DFT results

## HfZrSc2Ga4Sb4 (space group I4mm, #107)
PBEsol results
C33: 121.5 GPa
C44: 15.51 GPa
highest phonon frequency at q = 0 for the cell used in the calculation: 256.4 cm-1
enthalpy of mixing ΔH_mix from the I4mm end members HfSc3Ga4Sb4 and HfZr3Ga4Sb4: 16.51 meV atom⁻¹
ν_VRH: 0.332
speed of sound (longitudinal, polycrystalline): 4.064 km/s

## Ta4WV (space group P4/mmm, #123)
PBEsol results
C33: 318.6 GPa
C44: 61.17 GPa
direction-averaged Drude plasma frequency: 6.818 eV
Drude plasma frequency for light polarized in the basal plane: 7.414 eV
Drude ħω_p (c-axis component): 5.432 eV
directionally averaged resistivity–mean free path product: 5.693 10⁻¹⁶ Ω m²

## YScOSe2 (space group P4/nmm, #129)
PBEsol results
C33: 112.3 GPa
C44: 12.09 GPa
ν_VRH: 0.333
speed of sound (longitudinal, polycrystalline): 4.714 km/s
vt (polycrystal): 2.358 km/s
Debye temperature (elastic): 290.0 K

## W2P3 (space group P-6m2, #187)
HSE12s results
C33: 517.8 GPa
C44: 115.0 GPa
ν_VRH: 0.271
speed of sound (longitudinal, polycrystalline): 6.025 km/s
vt (polycrystal): 3.378 km/s
Debye temperature (elastic): 450.5 K

## NaGeAs (space group R3m, #160)
PBEsol results
C33: 54.46 GPa
C44: 14.43 GPa
ν_VRH: 0.242
speed of sound (longitudinal, polycrystalline): 4.105 km/s
vt (polycrystal): 2.395 km/s
Debye temperature (elastic): 276.4 K

## TiTaZrAl5 (space group P4/mmm)
HSE06 results
C33: 235.4 GPa
C44: 100.8 GPa
ν_VRH: 0.222
speed of sound (longitudinal, polycrystalline): 6.441 km/s
vt (polycrystal): 3.850 km/s
Debye temperature (elastic): 496.1 K

## Sc2Al3Ge (space group R-3m, #166)
PBEsol results
C33: 183.0 GPa
C44: 76.27 GPa
direction-averaged Drude plasma frequency: 3.043 eV
Drude ħω_p (c-axis component): 2.890 eV
directionally averaged resistivity–mean free path product: 24.18 10⁻¹⁶ Ω m²
ρλ perpendicular to the c-axis: 23.31 10⁻¹⁶ Ω m²

## Zn4SSe3 (space group P-4m2, #115)
PBEsol results
C33: 92.14 GPa
C44: 40.64 GPa
ν_VRH: 0.310
speed of sound (longitudinal, polycrystalline): 4.609 km/s
vt (polycrystal): 2.417 km/s
Debye temperature (elastic): 289.1 K